Computed values

Compound & Symmetry & Functional & ΔH_f [eV/atom] \\
\hline
GeSeS & Pmm2 & r2SCAN+rVV10 & -0.30 \\
Cs2Ni3InF12 & R-3m & r2SCAN+U & -2.56 \\
K2PbMnCl6 & C2/m & r2SCAN+U+rVV10 & -1.79 \\
NaCuSnS3 & P21/m & r2SCAN meta-GGA & -0.69 \\
BaHfPt & P4/nmm & r2SCAN meta-GGA & -0.75 \\
Zr2MnSi2 & C2/m & r2SCAN meta-GGA & -0.81 \\
Mn2RhS4 & Imma & r2SCAN meta-GGA & -0.85 \\
CuFeAtO6 & P42nm & r2SCAN+U & -0.72 \\